First-principles data

r2SCAN+rVV10 predicts that the band of the symmetric Si-H stretch of SiH2 bonded to Cl and Si (one mode per cell) at the reacting site after the step SiH2Cl2(g) → SiH2Cl* + Cl* (at an adatom and the nearest rest atom (bare Si and bare Si)) on clean Si(111)-2×2 with adatoms (1.5 nm² cell) (remark: the product may have lower forms) has an avg. bond length (stretching bonds) of 1.483 Å and a k_∥ (Cartesian, interatomic, along the bond) of 16.8 eV/Å².
r2SCAN+rVV10 predicts that the band of the Si-N stretch of NH bonded to Hf and Si (mixed with the motion of the slab's own bonds; one mode per cell) at the reacting site after the step N-H* + Hf(NMe2)4 → N-Hf(NMe2)3* + HNMe2 on β-Si3N4(0001) with 6.0 NH2/nm² and 6.0 NH/nm² (1.5 nm² cell) (remark: the product may have lower forms) has an avg. bond length (stretching bonds) of 1.701 Å, a k_∥ (Cartesian, interatomic, along the bond) of 21.3 eV/Å² and a fraction of the band's vibrational character from the assigned motion of 46 %.
DFT-PBEsol gives the band of the O-H stretch of OH bonded to three Al (7 modes per cell) on hydroxylated α-Al2O3(0001) with terminal and bridging OH densities of 5.1 and 5.1 nm⁻² (1.4 nm² cell) an avg. bond length (stretching bonds) of 0.985 Å.
rev-vdW-DF2 gives the band of the antisymmetric Si-H stretch of SiH3 bonded to O (one mode per cell) at the reacting site before the step O-H* + O-SiH3* → (O)2SiH2* + H2 (earlier: SiH3(NiPr2) binds at O-H and loses NiPr2 as HNiPr2) on amorphous SiO2 slab bearing 4.1 OH per square nanometer of surface (1.5 nm² cell) (remark: one small patch, and a learned potential made the glass) an avg. bond length (stretching bonds) of 1.487 Å.
r2SCAN+rVV10 gives the band of the symmetric Ru-N stretch of N bonded to two C and two Ru (mixed with the motion of the slab's own bonds; one mode per cell) at the reacting site before the step NMe2* + H* → HNMe2 (earlier: HNMe2 dissociates at a bond to H) on pristine Ru(0001) (1.0 nm² cell) an avg. bond length (stretching bonds) of 2.129 Å, a k_∥ (Cartesian, interatomic, along the bond) of 5.6 eV/Å² and a fraction of the band's vibrational character from the assigned motion of 45 %.
r2SCAN+rVV10 predicts that the band of the O-H stretch of hydrogen-bonded OH bonded to two Hf (the lower in wavenumber of 2 such; one mode per cell) at the reacting site after the step O-H* + SiMe3(NMe2) → O-SiMe3* + HNMe2 on hydroxylated monoclinic HfO2(001), with 7.6 bridging OH per nm² (1.1 nm² cell) (remark: the product may have lower forms) has an avg. bond length (stretching bonds) of 0.989 Å, a k_∥ (Cartesian, interatomic, along the bond) of 36.9 eV/Å² and a H···O hydrogen-bond length of 1.80 Å.
DFT-PBEsol gives the band of the Al-Cl stretch of Cl bonded to Al (one mode per cell) at the reacting site after the step MoOCl4 → MoOCl3* + Cl* on bare Al(111) (1.1 nm² cell) (remark: the product may have lower forms) an avg. bond length (stretching bonds) of 2.197 Å.
r2SCAN+rVV10 predicts that the band of the Hf-N stretch of N bonded to two C and Hf (mixed with the rock of CH3 bonded to C; rock of CH3 bonded to N; the highest in wavenumber of 3 such; one mode per cell) at the reacting site after the step O-H* + Hf(NEtMe)4 → O-Hf(NEtMe)3* + HNEtMe on Ge(100)-(2×1), with one OH and one H on each dimer, and every OH on the same side of the row (1.3 nm² cell) (remark: the product may have lower forms) has an avg. bond length (stretching bonds) of 2.013 Å, a k_∥ (Cartesian, interatomic, along the bond) of 19.8 eV/Å² and a fraction of the band's vibrational character from the assigned motion of 31 %.